DFT results

Co2Zn3 in I4/mmm | optB86b-vdW (remark: the magnetic order is undecided) | maximum local magnetic moment 0.07 μ_B | μ_0M_s 0.00 T | spin polarization ratio at the Fermi energy (absolute value) 0.00 % | energy gain of the FM state over the most stable alternative spin configuration 0.0 meV per magnetic atom
orthorhombic ErCrCoSi2 in Cmme, (310)-oriented surface | DFT-r2SCAN | work function Φ 3.97 eV
orthorhombic RuOs2O6 in Pbcn | PBEsol+DMFT at 600 K, paramagnetic | DFT+DMFT mass enhancement factor 1.09 | Sommerfeld constant per formula unit calculated within DMFT 9.8 mJ/(mol K²) | largest instantaneous local magnetic moment along one axis from DMFT 1.36 μ_B | maximum persistent local magnetic moment along one axis in the paramagnetic state (DMFT) 0.18 μ_B | band gap of the paramagnetic state from DMFT 0.0 eV
triclinic AgTaSb2Te6 in P-1 | r2SCAN+rVV10 | average volume per atom 29.9 Å^3/atom
triclinic Mn2Sn2O5 in P-1 | r2SCAN+U+rVV10 | ρ 5.77 g/cm^3 | signed distance to the hull of all other phases (positive above) 36 meV atom⁻¹
triclinic Au2SbO3 in P-1 | PET-MAD, harmonic, on a structure that the potential relaxed and DFT didn't | lowest Γ-point optical phonon frequency from a machine-learned potential (negative if imaginary) 5 cm-1 | highest zone-centre mode wavenumber from an ML force field neglecting LO/TO splitting 845 cm-1 | lowest cell-doubling zone-boundary phonon frequency (MLIP, imaginary modes shown as negative) -1 cm-1 | highest phonon wavenumber calculated with a machine-learning force field 877 cm-1
orthorhombic Ba2Y2CuPtO8 in Pnma | r2SCAN+U | formation energy from the elements -2.64 eV per atom
tetragonal K2Na2VMo3O12 in P4mm | DFT-r2SCAN | signed distance to the hull of all other phases (positive above) 38 meV atom⁻¹
PaN2 in Fm-3m | DFT-r2SCAN | compression modulus 220 GPa
monoclinic ZrCo3Ge3 in C2/m | DFT-r2SCAN (remark: the magnetic order is undecided) | maximum local magnetic moment 0.51 μ_B | μ_0M_s 0.00 T | spin polarization ratio at the Fermi energy (absolute value) 0.00 % | energy gain of the FM state over the most stable alternative spin configuration -4 meV per magnetic atom
Ru3Se5F2 in P21 | r2SCAN+rVV10 | energy gain of the FM state over the most stable alternative spin configuration -9 meV per magnetic atom
orthorhombic Sr3MnO4 in Pca2_1 | DFT-r2SCAN | spin-spiral stabilization energy relative to the most stable collinear configuration 2.6 meV per magnetic atom | deviation from collinearity of the nearest mutually rotated spins in the spin spiral 74 degrees